compound; symmetry; theory; remark; formation energy [eV atom⁻¹]; experiment
AuIn; P21/m; r2SCAN meta-GGA; -; -0.26; AuIn (phase not stated): formation enthalpy -10.8 kcal/mol, or -0.234 eV/atom (298.15 K)
NbSn2PtTe8; P2/m; vdW-DF2; doubtful: it includes the strain energy of another functional's geometry; -0.05; -
Cu4MgSn; C2/m; r2SCAN meta-GGA; -; 0.01; -
ZnAlSbS; R3m; SCAN; doubtful: it includes the strain energy of another functional's geometry; -0.50; -
Mo6C5; C2/m; HSE06 hybrid DFT; -; 0.05; -
MoW3S7Se; P3m1; r2SCAN+D3(BJ); -; -0.95; -
ordered W0.5Mo0.5Co; P4/mmm; HSE06 hybrid DFT; doubtful: it includes the strain energy of another functional's geometry; 0.44; -
SnPt4S7Se3; P3m1; r2SCAN+D3(BJ); -; -0.48; -